Task: estimate the r²SCAN result for Br trapped at a vacancy of Al in Al3Ti (I4/mmm) (the lowest of the inequivalent Al sites, Br next to 4 Ti and 8 Al) (remark: not checked against measurements).
Answer: interstitial Br–vacancy binding energy without zero-point correction (positive = attractive) 5.22 eV and Eb of interstitial Br to the vacancy (with ZPE, Eb > 0 for attraction) 5.22 eV

Task: estimate the PBEsol on rescaled r2SCAN geometries result for Br trapped at a vacancy of Hf in HfN (Fm-3m) (Br next to 6 N and 4 Hf) (remark: not checked against measurements; the small cell strains the interstitial, raising its energy).
Answer: interstitial Br–vacancy binding energy without zero-point correction (positive = attractive) 5.27 eV and trapping energy of interstitial bromine at the vacancy (positive if trapping is favourable, including r2SCAN zero-point energy) 5.28 eV

Task: estimate the PBEsol on rescaled r2SCAN geometries result for Br trapped at a vacancy of N in TiAlN2 (I41/amd) (Br next to 3 Al and 3 Ti and 10 N) (remark: not checked against measurements; the small cell strains the interstitial, raising its energy).
Answer: interstitial Br–vacancy binding energy without zero-point correction (positive = attractive) 5.87 eV and trapping energy of interstitial bromine at the vacancy (positive if trapping is favourable, including r2SCAN zero-point energy) 5.87 eV